Simulation summary

Task: estimate the r2SCAN+rVV10 with HSE06 band edges result for tetragonal ZnGa₂Te₄(100) on a cubic ScNiBi(100) substrate.
Answer: valence-band offset (ZnGa₂Te₄ minus ScNiBi) -0.647 eV and conduction-band offset (ZnGa₂Te₄ minus ScNiBi) 0.687 eV

Q: What does r2SCAN+rVV10 give for the cubic PbS(110)/cubic La₂Hf₂O₇(110) interface?
A: The ideal work of separation (W_sep) is 0.549 J/m2, the shortest distance across the interface is 2.26 angstrom and the interfacial dipole energy is 0.319 eV.

Q: What does r2SCAN+rVV10 give for the hexagonal La(0001)/monoclinic Pd₇Se₂(100) interface?
A: The shortest distance across the interface is 2.66 angstrom and the contact potential difference Φ(La) − Φ(Pd₇Se₂) is -1.46 eV.

Q: What does r2SCAN+rVV10 give for the In(101)–LaScO₃(100) interface?
A: The vertical distance across the interface is 2.29 angstrom.

Q: What does r2SCAN+rVV10 with HSE06 band edges give for cubic CaSe(100) on a tetragonal Ca₂ZnN₂(001) substrate?
A: The valence-band offset (CaSe minus Ca₂ZnN₂) is -1.42 eV and the conduction-band offset (CaSe minus Ca₂ZnN₂) is -0.170 eV.

Task: estimate the r2SCAN+rVV10 result for the cubic TaC(100)/γ-AgI(110) interface (remark: this method failed a lab check: work of separation).
Answer: ideal work of separation (W_sep) 0.688 J/m2

Task: estimate the r2SCAN+rVV10 result for the body-centered tetragonal In(101)/hexagonal AlB₂(0001) interface.
Answer: ideal work of separation (W_sep) 1.59 J/m2, shortest distance across the interface 2.49 angstrom and contact potential difference Φ(In) − Φ(AlB₂) -2.14 eV

Q: What does r2SCAN+rVV10 with HSE06 band edges give for monoclinic Nb₂O₅(100) on a cubic Xe(111) substrate?
A: The valence-band offset (Nb₂O₅ minus Xe) is -0.590 eV and the conduction-band offset (Nb₂O₅ minus Xe) is -3.45 eV.

Q: What does DFT (r2SCAN) give for Ir₃W/a-ZrO₂ (remark: a learned potential made the glass; this method failed a lab check: effective work function on HfO₂)?
A: The EWF is 4.62 eV.

Q: What does r2SCAN with hybrid band edges give for a-P₀.₈La₀.₂O₂.₃ on a 4H-SiC substrate (remark: a learned potential made the glass)?
A: The valence-band offset (4H-SiC minus P₀.₈La₀.₂O₂.₃) is 1.25 eV.

Task: estimate the r2SCAN+rVV10 result for the trigonal Si₃N₄(101̄0)/orthorhombic Rh₂O₃(100) interface.
Answer: ideal work of separation (W_sep) 2.06 J/m2, shortest distance across the interface 1.66 angstrom and interfacial dipole energy 1.24 eV

Task: estimate the r2SCAN+rVV10 with HSE06 band edges result for the hexagonal Mg(0001)/cubic SrN₂O₆(111) interface (remark: this method failed a lab check: a barrier's change between two metals on one substrate).
Answer: n-type Schottky barrier height 1.09 eV and p-type Schottky barrier height 4.70 eV

Q: What does r2SCAN+rVV10 with HSE06 band edges give for a vertical BiOCl/GeI₂ heterostructure of monolayers?
A: The conduction-band offset (BiOCl minus GeI₂) is -1.11 eV.

Q: What does r2SCAN+rVV10 give for the cubic SrO(100)/α-Cr₂O₃(011̄2) interface?
A: The ideal work of separation (W_sep) is 2.50 J/m2, the shortest distance across the interface is 2.07 angstrom and the interfacial dipole energy is -2.91 eV.

Task: estimate the r2SCAN+rVV10 result for Fm-3m PbS(111) on P21/c NdCuS2(001).
Answer: ideal work of separation (W_sep) 0.499 J/m2, shortest distance across the interface 2.76 angstrom and interfacial dipole energy -0.606 eV

Task: estimate the r2SCAN+rVV10 with HSE06 band edges result for tetragonal PtS(101) on a monoclinic Rb₂PaF₇(201̄) substrate.
Answer: valence-band offset (PtS minus Rb₂PaF₇) 4.88 eV and conduction-band offset (PtS minus Rb₂PaF₇) 0.518 eV

Task: estimate the r2SCAN+rVV10 with HSE06 band edges result for F-43m ZnSe(110) on Fd-3m La2Zr2O7(110).
Answer: valence-band offset (ZnSe minus La₂Zr₂O₇) 2.09 eV and conduction-band offset (ZnSe minus La₂Zr₂O₇) -1.12 eV

Q: What does a dielectric-dependent hybrid with spin–orbit coupling give for a La₀.₅Y₀.₅Al₀.₂₅Sc₀.₇₅O₃/BaₓSr₁₋ₓTiO₃ (x = 0.5) heterostructure, (001) orientation, at the in-plane lattice constant of Sr₀.₅Pb₀.₅TiO₃?
A: The valence-band offset (La₀.₅Y₀.₅Al₀.₂₅Sc₀.₇₅O₃ minus Ba₀.₅Sr₀.₅TiO₃) is -0.292 eV, the theoretical band gap Eg of La₀.₅Y₀.₅Al₀.₂₅Sc₀.₇₅O₃ is 6.43 eV and the theoretical band gap Eg of Ba₀.₅Sr₀.₅TiO₃ is 3.29 eV.

Task: estimate the r2SCAN+rVV10 with HSE06 band edges result for P-6m2 NbN(10-10) on R-3m RbNdSe2(10-14) (remark: this method failed a lab check: a barrier's change between two metals on one substrate; 4f levels left out).
Answer: n-type Schottky barrier height 2.20 eV and p-type Schottky barrier height 0.305 eV

Q: What does r2SCAN+rVV10 with HSE06 band edges give for the In(101)–corundum-type In₂O₃(011̄2) interface?
A: The n-type Schottky barrier height is -0.236 eV.

Q: What does r2SCAN+rVV10 give for the β-MoTe₂(001)/bcc Mo(110) interface?
A: The ideal work of separation (W_sep) is 1.66 J/m2, the shortest distance across the interface is 2.64 angstrom and the contact potential difference Φ(MoTe₂) − Φ(Mo) is -0.0653 eV.

Task: estimate the DFT (r2SCAN) result for YCu₂Al₅ (space group Immm).
Answer: relative mass increase Δm/m0 for the first Mg uptake step 6.9 %

Task: estimate the r2SCAN+rVV10 with HSE06 band edges result for cubic CaO(100) on a tetragonal SnO₂(100) substrate.
Answer: valence-band offset (CaO minus SnO₂) 2.58 eV and conduction-band offset (CaO minus SnO₂) 5.04 eV

Q: What does a dielectric-dependent hybrid with spin–orbit coupling give for SrSn0.25Ti0.75O3/Y0.5Bi0.5GaO3 on SrTiO3(001)?
A: The valence-band offset (SrSn₀.₂₅Ti₀.₇₅O₃ minus Y₀.₅Bi₀.₅GaO₃) is -0.917 eV, the theoretical band gap Eg of SrSn₀.₂₅Ti₀.₇₅O₃ is 3.81 eV and the theoretical band gap Eg of Y₀.₅Bi₀.₅GaO₃ is 4.24 eV.